Calculations on the band of the Si-O stretch of OH bonded to Si (mixed with the motion of the slab's own bonds; the lower in wavenumber of 2 such; one mode per cell) at the reacting site after the step O-Hf(C5H5)(NMe2)2* → O-HfH(C5H5)(NMe2)* + MeN=CH2 (earlier: HfCp(NMe2)3 binds at O-H and loses NMe2 as HNMe2) on α-cristobalite SiO$_2$(101) slab bearing 4.9 single silanols (≡Si-OH) per square nanometer of surface (A$_{cell}$ = 1.6 nm²) with rev-vdW-DF2 (remark: not checked against measurements; the product may have lower forms) yield an infrared intensity (per cell, field normal to the surface) of 39 km/mol.